Simulation summary

At the DFT-LDA level, PbSnCa6NF (F-43m) shows a G_VRH of 45.09 GPa, a Hill Young's modulus E_H of 106.2 GPa, a maximum zone-centre phonon frequency ω_max of the modelled cell of 446.5 1/cm, an energy of mixing ΔE_mix (reference states: Ca6Pb2NF and Ca6Sn2NF, both in space group Fm-3m) of 0.283 meV/atom, a Poisson's ratio (Hill) of 0.178 and a polycrystalline P-wave velocity of 5.044 km/s. In experiments on CuAl (C2/m), the formation enthalpy is -9.8 kcal/mol (298 K). According to optB86b-vdW, CuAl (P6/mmm) has a formation energy from the elements of -0.13 eV per atom. According to GGA-PBEsol, RuTa2Ti2 (I4/mmm) (on the lattice of Ti2Mo2Ru) has a lowest optical-branch frequency at the BZ center (negative for an imaginary mode) of 111.0 1/cm. At the GGA-PBEsol level, NbPS (Immm) (remark: without LO-TO splitting) shows a highest optical phonon frequency at Γ of 445 1/cm.